DFT results

NaBaP (P-62m) by r²SCAN+rVV10 → shear modulus 25 GPa, Young's modulus 61 GPa
MnFe3 (Fm-3m) by r2SCAN meta-GGA → volume 13 Å³ per atom
YIn11N12 (Cmc21) by r²SCAN+rVV10 → density 6.72 g/cm³, energy above competing phases 26 meV/atom, cohesive energy 4.07 eV/atom
2H-SnS2 (P-3m1) by HSE06+D3 → formation energy -0.5 eV per atom; vs measured: formation enthalpy -154 kJ/mol, or -0.532 eV/atom (298 K)
SiPS (Pnma) by r2SCAN meta-GGA → bulk modulus 42 GPa
LiAl2TaN4 (Pmn21) by r2SCAN meta-GGA → largest coupling of a longitudinal thickness vibration 8.8 %, largest longitudinal piezoelectric strain coefficient 9.4 pC/N, largest longitudinal piezoelectric stress coefficient 1.37 C/m², largest transverse coefficient e31,f of a clamped film 0.95 C/m², largest longitudinal piezoelectric voltage coefficient 86.0 mV m/N, largest harvesting figure e31,f²/ε 8.8 GPa
Li2Ti3Pd2AuIn2Al (I-4m2) by r2SCAN meta-GGA → shear modulus 60 GPa, Young's modulus 155 GPa
Mg2OsH6 (Fm-3m), element: Mg, at: X by r²SCAN, harmonic → lowest optical phonon at Γ (negative if imaginary) by r2SCAN -117 cm⁻¹, highest phonon at Γ without the LO shift by r2SCAN 2151 cm⁻¹, lowest phonon among the waves that double the cell (negative if imaginary) by r2SCAN -95 cm⁻¹, most imaginary phonon (negative, or 0 if there is none) by r2SCAN -117 cm⁻¹, top of the phonon spectrum by r2SCAN 2152 cm⁻¹, lowest phonon at X (negative if imaginary) by r2SCAN -95 cm⁻¹
La2Pt2O7 (Fd-3m) by r²SCANh → volume 13 Å³ per atom
IrAsS (R3m) by r²SCAN+D4 → bulk modulus 148 GPa
HgIn2S4 (I-4) by r²SCAN+rVV10 → magnetic moment 0.0 μB per atom
MgIn2GeN4 (Pc) by r²SCANh (remark: without LO-TO splitting) → highest zone-center phonon 733 cm⁻¹